DFT results

Formula; Case; Theory; Remark; Result
RuO4 on O-terminated TiN(111), with 1 ML O in the next-layer N sites and 1/3 of the O atoms capped by H; adsorbed as the whole molecule, 1.08 per square nanometre; RPA@PBEsol//r²SCAN+rVV10; "not checked against measurements; partly dissociated, with a bond stretched by over 18%; an idealized termination; a bond of the surface opens"; adsorption energy (negative if bound) -3.59 eV
dissociation of adsorbed AlCl2F into adsorbed AlClF and Cl on the Al/Rh-terminated RhAl(110) surface; -; rev-vdW-DF2; "this method missed its lab check; the saddle has no imaginary mode on a rigid slab"; "activation barrier from the adsorbed reactant 0.12 eV; energy of the transition state relative to the gas-phase reactant -1.93 eV"
gas-phase reaction Si(CH3)3(N(CH3)2) + Si(OH)2(OSiH3)2 → Si(CH3)3(OSi(OH)(OSiH3)2) + HN(CH3)2; "second reactant: a molecular model of a geminal silanol; surface modeled: silica"; PW6B95-D3(BJ)//ωB97X-D3(BJ); not checked against measurements; activation enthalpy at 298 K (from separated reactants, singlet path) 19.7 kJ/mol
polar orthorhombic (Pca21) HfO2 with Sc on 18.8% of the cation sites and compensating vacancies on 4.69% of the O sites; stress-free, one quasi-random Hf26Sc6O61 cell; r²SCAN; "not checked against measurements; the polar phase is strongly distorted; a more distorted form of the stress-free polar phase is lower"; "Hill bulk modulus 199 GPa; Hill shear modulus 86 GPa"